Simulation summary

| compound | system | functional | remark | result |
|---|---|---|---|---|
| V_O defect in the interface region of a-La₂O₃ on a-HfO₂ | d = 1.2 Å from interface 1 into a-La₂O₃, first shell 1 Hf / 3 La | hybrid DFT (HSE06) | one site in one model; the glass itself may hold the carrier; this method missed its lab check | transition level above valence band of amorphous HfO2 (-1/-2) 5.24 eV; transition level below conduction band of amorphous HfO2 (-1/-2) 0.31 eV |
| W on Hf's site near the interface of amorphous HfO2 on amorphous SiO2 | 0.3 Å into the amorphous HfO2 from interface 2, at a site bonded to 7 O | DFT (r2SCAN) | one site in one model; the glass itself may hold the carrier; includes a wider rearrangement of the stack; not converged with the cell's size; the same calculation in HSE06 missed its lab check | transition level above valence band of amorphous HfO2 (-2/-3) 3.59 eV |